{"compound": "dysprosium oxyfluoride", "space_group": "P4/nmm", "method": "TASK", "remark": "4f levels left out", "theoretical E_g,dir^TASK − E_g,fund^TASK [eV]": 0.24}